Compound  Symmetry  Case  Method  Remark  Result
Hf0.25Zr0.75O2:La (Pca2₁, 6.25% cation-site substitution, 1.56% of O sites vacant for charge balance)  -  zero pressure, one Zr23Hf7La2O63 SQS  GGA-PBEsol  -  mean strain-clamped static permittivity, electronic plus ionic 26.4; ε_aa(0) at fixed strain, a being the long axis 23.0; b-axis static k value at fixed strain 27.9; static dielectric constant along the polar c axis at fixed strain 28.1
3DMAS on a bare Cu(100) slab  -  undissociated, 0.99 molecules/nm²  r2SCAN+rVV10  this method missed its lab check  ΔE_ads (negative means binding) -1.40 eV
titanium trialuminide (Al3Ti)  I4/mmm, no. 139  randomly distributed substitutional Ti on Al sites, D022 lattice, 16% of Al sites (12.0 per 100 sites overall), SCF started from a ferromagnetic guess  GGA-PBEsol  from only two cells; relaxed without spin  d_min(Ti–Ti) 2.71 Å; d_min(Ti–Al) 2.66 Å; d_min(Al–Al) 2.67 Å
amorphous Si2N2O with one added Ti atom  -  total cell charge +3, mean over cells of the lowest-energy site  r²SCAN  a learned potential made the glass; the guest binds to a flaw of the glass in some cells  Bader charge on the Ti atom 1.95 e; spin moment of the whole cell (N↑ − N↓) 1 μ_B
ordered Ga0.5Al0.5Sb  P-4m2, no. 115  Ta substitutional on Ga, chemically ordered alloy  r2SCAN+rVV10 with HSE06 band edges  -  E_ZPL (electron capture, initial charge +1) 0.80 eV; relaxation energy E_rel (electron capture, initial charge +1) 0.07 eV; FWHM at 300 K of the luminescence from electron capture by a centre of charge +1 0.14 eV
hydroxylated α-cristobalite SiO2(101) (single silanols, 4.9 OH/nm²)  -  C atom (in C6H17HfN2S; bonded to 3 H and N; one of 2 alike) of the adsorbed product of the step O-Hf(NEtMe)3* + H2S → O-Hf(NEtMe)2(SH)* + HNEtMe (earlier: Hf(NEtMe)4 binds at O-H and loses NEtMe as HNEtMe), areal coverage of 0.61 per square nanometer  r2SCAN+rVV10  the product may have lower forms  shortest C–H bond length 1.09 Å; distance from C to its farthest bonded H neighbor 1.10 Å; C–N bond length 1.45 Å; z − z(top heavy atom of the adsorbate-free surface) 3.9 Å
indium gallium oxide (amorphous, 2 In per 1 Ga)  -  O atom (bonded to 2 In and 1 Ga; 2.08 Å from the defect) at interstitial H (charge -1; as a hydroxyl; nearest metals In at 2.8 Å, In at 2.8 Å, In at 3.0 Å, In at 3.0 Å and In at 3.2 Å)  r²SCAN  not checked against measurements; a learned potential made the glass; metals trap two of the electrons, and in HSE06 such forms are almost never as stable as charge +1; includes a lasting rearrangement of the glass; without the cell's charged background, about 0.2 eV higher per unit of positive charge; with the core hole its sign may differ  initial-state O 1s core-level binding energy shift relative to the O average in the defect-free film -0.15 eV; defect-induced initial-state shift in the O 1s binding energy of the same atom -0.09 eV
a-InGaZnO (In:Ga:Zn = 3:1:1)  -  In atom (with a share of the trapped electrons; neighbours O at 2.16, 2.17, 2.30 and 2.36 Å; nearest metal Ga at 2.66 Å; 4.73 Å from the defect) at an O vacancy holding one H (charge -1; as H on metal; the missing O was bonded to 2 In and 1 Ga; nearest metals In at 2.0 Å, Ga at 2.2 Å, In at 2.3 Å, In at 3.4 Å and Ga at 3.6 Å)  HSE06 on r2SCAN geometries  such values missed their lab check, which had only other elements; a learned potential made the glass; metals trap two of the electrons, and in HSE06 such forms are almost never as stable as charge +1  ¹¹⁵In quadrupolar coupling constant C_Q -324 MHz; η_Q 0.40
gas-phase ion-pair formation e⁻ + ScCl3(SMe2) → ScCl2(SMe2)⁺ + Cl⁻ + e⁻  -  -  CCSD(T)//ωB97X-D3(BJ)  not checked against measurements  thermochemical threshold at 0 K 7.91 eV
magnesium oxide (MgO)  -  Pt substitutional on Mg, charge 0, spin 1, about Oh symmetry, nucleus: Pt with 6 O at 2.23 Å, part of the defect and with the most spin  HSE  transition-metal guests' couplings missed their lab check; much of the isotropic part may be the PAW potential's error; the orbital term is left out, and may be large  smallest-magnitude principal ¹⁹⁵Pt HFCC -1498 MHz; ¹⁹⁵Pt principal hyperfine coupling constant (second largest in magnitude) -1498 MHz; platinum-195 hyperfine interaction principal value of largest magnitude -1498 MHz; ¹⁹⁵Pt isotropic hyperfine constant from core spin polarization -1417 MHz
bare zinc-blende ZnS(110)  -  etch step (*Cl)(*SH)2ZnCl → the surface without it + ZnCl2(g) (ZnCl2 leaving; once the site has reacted with 2 HCl), 1.22 nm² cell  ωB97M-V//r2SCAN+rVV10  not checked against measurements; no saddle was found  barrier height 1.13 eV
(0001)-oriented hexagonal La2O3 with a hydroxylated surface carrying 10.0 OH sites per nm²  -  surface O atom (bonded to 4 La; 3.1 Å below the adsorbate-free surface's top heavy atom) beside intact adsorbed HCOOH, areal coverage of 0.83 per square nanometer  r2SCAN on r2SCAN+rVV10 geometries  one of several forms of this termination; the surface is metastable, as it has a lower form; at best metastable, as a reacted form is lower; a bond of the surface opens  ground-state QTAIM charge of O -1.40 e
InGaZnO4  -  recoiling O atom, layered, Ga/Zn-ordered structure, axes b < a < c, bonded to 2 Ga and 2 Zn, 182-atom cell at 0 K, kicked about 3° off [-100], 58° from pointing at a bonded neighbour, on a line that passes 0.5 Å from the Ga atom 3.9 Å ahead, one trajectory after a recoil of 24.8 eV  r2SCAN molecular dynamics  -  final PKA displacement 3.0 Å
CH2OH(a) → HCHO(a) + H(a) on the Rh(100) facet  -  -  r2SCAN+rVV10//rev-vdW-DF2  not checked against measurements  energy of reaction with all species adsorbed separately -0.64 eV
hydroxylated α-Al2O3(0001) surface with 15.3 bridging OH groups per nm²  -  gain peak (mostly the O-H stretch of hydrogen-bonded OH bonded to two Al and Hf; the lower in wavenumber of 2 such) in the infrared difference spectrum (after less before, reacting groups only, field normal to the surface, 20 cm-1 line width) of the step O-H* + HfBr4 → O-HfBr3* + HBr, 1.4 nm² supercell  r2SCAN+rVV10  such values missed their lab check in r2SCAN+rVV10; the product may have lower forms  harmonic frequency 3354 cm⁻¹
the reaction Si(CH3)2* → SiCH3* + CH3* on Al/Cu-terminated η2-CuAl(001) (axes b < c < a)  -  -  harmonic transition-state theory on rev-vdW-DF2  this method missed its lab check on barriers  log10(k_f/s⁻¹) at 200 °C 4.5; log10(k_f/s⁻¹) at 300 °C 5.9; log10(k_f/s⁻¹) at 400 °C 6.9; log10 of the reverse rate constant in s⁻¹ at 300 °C, per site at unit coverages 2.0
clean Ge(001)-2x1  -  reaction PH3(g) → PH2* + H* (dissociative adsorption; PH2 goes to the B atom and H to the Ge atom) at the two atoms of one dimer (bare Ge and bare B), surface cell area 2.56 nm²  transition-state theory on rev-vdW-DF2//r2SCAN+rVV10  r2SCAN+rVV10 missed its lab check on barriers  log10 of the gas-surface reaction rate in s⁻¹ per free site at a reactant gas pressure of 1 Torr and 400 °C 4.6; log10 of the gas-surface reaction rate in s⁻¹ per free site at a reactant gas pressure of 1 Torr and 500 °C 4.3; log₁₀ of the first-order rate constant for reaction from the adsorbed state, in s⁻¹, at 300 °C 6.7; log₁₀ of the first-order rate constant for reaction from the adsorbed state, in s⁻¹, at 400 °C 7.6; log₁₀ of the first-order rate constant for reaction from the adsorbed state, in s⁻¹, at 500 °C 8.3
IrF6* dissociation to IrF5* + F* on B/Ir(111) with 21.3 B atoms/nm²  -  1.03 nm² surface supercell  RPBE//rev-vdW-DF2  the surface itself rearranges; the search may have missed a lower arrangement of the layer  transition-state energy referenced to the vapour-phase reactant -3.78 eV
isolated In adatom on Mo(100)  -  -  r2SCAN+rVV10  this method missed its lab check on metal adatoms; the slab's magnetism may be an artefact  adatom adsorption energy E_ads (gas-phase atom as zero, negative if bound) -3.940 eV
polar orthorhombic (Pca21) ZrO2 with Y on 6.25% of the cation sites and W on 3.12% of the cation sites  -  zero stress, single Zr29Y2WO64 SQS, single domain, axis 1 ∥ long axis, axis 3 ∥ P (fluorite reference)  DFT-LDA  not checked against measurements  C44 85 GPa; C55 89 GPa; C66 125 GPa
breaking of the In-O bond in a cluster model of In2O3, InF2(H2O)-OIn(OH)2(H2O), by aqueous H2O2 along a pathway that preserves the latter's O-O bond  -  3 additional explicit water molecules, 1 M etchant, pathway in which the metal first binds the incoming group  LC-ωPBE-D3(BJ)/SMD//B3LYP-D4  this method missed its lab check; a structure keeps a stray imaginary mode; the metal has fewer neighbors than in many solids, so may react far more easily than its film; the metal may hold too few waters; ωB97M-V's barriers on metals are below measured ones; forms with a further bridge, which can be much lower, were left out  overall free-energy barrier ΔG‡ (25 °C, largest climb from the reactants or any earlier minimum) 44.9 kJ/mol; log₁₀(k_TST/s⁻¹) per bond (25 °C, [etchant] = 1 M) 4.9
a Ga dangling bond (backed by three N) with Ge in place of the Ga near the interface of Si3N4 on the polar faces of Al0.25Ga0.75N  -  0.6 Å into the Al0.25Ga0.75N from interface 1, the metal face, (0001), of Al0.25Ga0.75N against Si3N4  HISS  one site in one model; a metastable level in HSE06; the carrier is trapped on other atoms nearby; the same calculation in HSE06 missed its lab check  0/-1 CTL relative to the Al0.25Ga0.75N VBM 4.55 eV
gas-phase oxidative addition TaHCp2 + PH3 → TaH2(PH2)Cp2  -  -  ωB97X-D3(BJ)  -  Hirshfeld charge q_Ta in reactant 1 0.24 e; reacting P-H bond distance in reactant 2 1.42 Å; Mayer bond order (MBO) of the reactive P–H bond in the second reactant 0.98; Hirshfeld charge of the phosphorus atom in the second reactant 0.02 e
N on O's site in amorphous In-Ga-Zn oxide (In:Ga:Zn = 4:1:1)  -  at an O site originally bonded to In at 2.05 Å, In at 2.18 Å, In at 2.26 Å, In at 2.46 Å  r²SCAN  a learned potential made the glass; not checked against measurements, and a related check on crystals missed; one site in one model  reaction energy ΔE for V_O (charge +2) + ½N2 → filled site (charge -1) with E_F at the conduction band minimum (negative if favourable) 3.17 eV